With r²SCAN, we obtain for rhombohedral Br3C2I3Rb8 in R-3m, No. 166 an average volume per atom of 39.3 A^3/atom.